DFT results

compound; space group; system; method; remark; result
clean (001)-oriented monoclinic HfO₂ surface; -; "O atom (in CH3O; bonded to C, and to Hf of the surface; accepting an H bond from O) of reacted MeOH (split into CH3O (on Hf) and H (on O)), surface coverage 0.95 nm⁻²"; HSE06 ΔSCF on r2SCAN+rVV10 geometries; "its lab check passed, but had no case like this; the surface is metastable, as it has a lower form; other products may be lower"; "core-level O 1s binding energy (from the vacuum level of the adsorbate-free surface, calibrated to one measured line) 536.94 eV; core-level O 1s binding-energy shift (relative to the substrate's own line) 0.89 eV"
hydroxylated α-cristobalite SiO₂(101) (single silanols, 4.9 OH/nm²); -; "N atom (in C9H16HfN2; bonded to 2 C and Hf) of the adsorbed product of the step O-Hf(C5H5)(NMe2)2* + H → O-Hf(C5H5)(NMe2)(NMeCH2)* + H2 (earlier: HfCp(NMe2)3 binds at O-H and loses NMe2 as HNMe2), surface coverage 0.61 nm⁻²"; HSE06 ΔSCF on r2SCAN+rVV10 geometries; "not checked against measurements; the product may have lower forms"; core-level N 1s binding-energy shift (relative to N bonded to 2 C and Hf in gaseous HfCp(NMe2)3) 1.02 eV
low-density a-InGaZnO₄ (ρ = 5.53 g/cm³); -; "O atom (bonded to 1 In, 1 Ga and 1 Zn; 3.75 Å from the defect) at interstitial H (charge +1; as a hydroxyl; nearest metals Ga at 2.3 Å, Zn at 2.6 Å, Zn at 2.9 Å, Zn at 3.6 Å and Zn at 3.6 Å)"; r²SCAN; "such values missed their lab check; a learned potential made the glass; includes a lasting rearrangement of the glass"; "quadrupole coupling C_Q of ¹⁷O 4.76 MHz; field-gradient asymmetry η 0.65"
interfacial Pt in the Cu(111)/Si₃N₄(0001) coincidence interface (beta polymorph of Si₃N₄); -; 1 solute per 0.50 nm², 9:1 surface unit cell match, twist angle 0°, Si₃N₄ strain -0.3% and -0.3%; r²SCAN; "this method missed its lab check; an idealized interface, with no sites tried inside the Si3N4; the conductor would break within itself first; the fracture surfaces are metastable; includes a transfer of charge that parted faces wouldn't have"; "Rice-Wang change in the work of separation per solute atom (negative if embrittling) (solute on the Si3N4 fracture surface) 1.22 eV; change in the work of separation per area (solute on the Si3N4 fracture surface) 0.39 J/m²"
gas-phase dissociative ionization e⁻ + HfCpF2 → HfF2 + Cp⁺ + 2 e⁻; -; -; B2GP-PLYP-D3(BJ)//ωB97X-D3(BJ); "not checked against measurements; the spin-orbit correction may lower a closed shell slightly too much"; thermochemical threshold energy at 0 K 12.62 eV
cubic Y2O3; Ia-3; N on O's site next to a vacancy of O, in its lowest form at each charge; HSE; not checked against measurements; "lowest principal value of the elastic dipole (positive if it expands the crystal) (charge +1, Fermi level at the valence band top) -0.2 eV; middle principal value of the elastic dipole (positive if it expands the crystal) (charge +1, Fermi level at the valence band top) 5.6 eV; highest principal value of the elastic dipole (positive if it expands the crystal) (charge +1, Fermi level at the valence band top) 6.6 eV"
dual cation-doped m-Hf₀.₅Zr₀.₅O₂ (P21/c) with Ga on 3.12% and Sc on 3.12% of cation sites and charge-compensating vacancies on 1.56% of O sites; -; no applied stress, one SQS realization with cell contents Hf₁₅Zr₁₅GaScO₆₃; DFT-LDA; not checked against measurements; energy relative to the polar Pca21 phase -42.1 meV per formula unit
Si(100)-(2×1), with one F on each dimer atom; -; etch step (*Si)2(*SiF)SiF + H2O(g) → (*Si)2(*SiF)Si(OH) + HF(g) (H2O replacing F), 1.18 nm² cell; transition-state theory on HSE06-D3(BJ)//r2SCAN+rVV10 with a CCSD(T) cluster correction; r2SCAN+rVV10 missed its lab check on barriers; "log10 of the rate of crossing the barrier in s⁻¹ (from the gas at 1 Torr, per free site, 25 °C) -11.3; log10 of the rate of crossing the barrier in s⁻¹ (from the gas at 1 Torr, per free site, 250 °C) -5.5; log10 of the rate of crossing the barrier in s⁻¹ (from the gas at 1 Torr, per free site, 600 °C) -2.3; log10 of the rate constant of crossing the barrier in s⁻¹ (from the adsorbed state, 25 °C) -9.2; log10 of the rate constant of crossing the barrier in s⁻¹ (from the adsorbed state, 250 °C) -0.1; log10 of the rate constant of crossing the barrier in s⁻¹ (from the adsorbed state, 600 °C) 4.8"
Cl substituting for Al at the metastable form of the coincidence interface of IrAl(110) with O-terminated α-quartz SiO2(0001); -; 1 solute per 1.27 nm², 10:6 surface unit cell match, twist angle 0°, SiO₂ strain 1.4% and -0.6%; r²SCAN; "not checked against measurements; an idealized interface, with no sites tried inside the SiO2; the partner has distorted; the clean interface may be only metastable; the host has moments that may be an artifact; the solute relaxes over 1 Å off that site"; segregation energy from a substitutional site in bulk IrAl (negative if bound) (most stable site) -4.05 eV
CaHfO₃ crystallized in a perovskite lattice; -; film orientation (110), biaxial strain +2%, space group Pnma (No. 62), pseudocubic frame with a ≤ b; DFT-LDA; the same calculation in PBEsol on the r2SCAN+rVV10 structure missed its lab check; "optical permittivity along a 4.48; optical permittivity along b 4.48; optical permittivity along c 4.44"
initially clean (0001) facet of α-phase Al₂O₃ with HCl adsorbed to a surface density of 0.7 × 10¹⁴ molecules/cm²; -; 1.37 nm^2 surface supercell; HSE06//r2SCAN+rVV10; -; shift of the vacuum level from the unmodified surface (against the potential deep in the slab) 0.68 eV
amorphous mixed oxide of indium, gallium and zinc in the atomic proportions 4:1:1; -; O atom (bonded to 3 In and 1 Ga at 2.05 to 2.42 Å), pristine structure from quench run 3; LAK on r2SCAN geometries; "such values missed their lab check; a learned potential made the glass"; quadrupole coupling C_Q of ¹⁷O -2.44 MHz
first transition state in the aqueous cleavage of the Si-O bond of Si(OH)3-OSn(OH)3 (a cluster model of a silicate of Sn) by acid hydrolysis with H3O⁺; -; "3 further explicit waters, etchant at 1 mol/L, associative path; at this point: Si-O forms"; ωB97M-V/SMD//B3LYP-D4; -; "Si-O Wiberg bond order (bond to the leaving group) 0.55; intrinsic atomic orbital charge on the central Si 1.91 e; intrinsic atomic orbital charge on the leaving O -0.83 e; Si-O Wiberg bond order (forming bond) 0.22"
gas-phase dissociation SnMe3(tBu)⁺ → SnMe2(tBu)⁺ + CH3; -; -; ωB97M-V//ωB97X-D3(BJ); not checked against measurements; dissociation energy at 0 K 1.58 eV
wurtzite ZnO; -; substitutional Co impurity at the Zn site (Co_Zn), charge +1, spin 2, about Cs symmetry, nucleus: Co with 4 O at 1.86 to 1.89 Å, part of the defect and with the most spin; DD-PBE0 on HSE06 geometries; -; net spin on the atom (in its Voronoi cell) 3.127 electrons
a-Si:H (10% H, H₁₂Si₁₀₈ cell); -; reaction Si-Si + H2O → Si-OH + H-Si of one molecule with one Si-Si bond, at one representative 2.37 Å bond, attacked Si coordinated to 4 Si, leaving Si coordinated to 4 Si at 90°, 96° and 116° to that bond; r2SCAN+rVV10; "not checked against measurements; a learned potential made the glass; some cells of the glass have a lower form"; energy of the molecule beside the bond before it reacts (relative to the free gas and the empty glass) 1.40 eV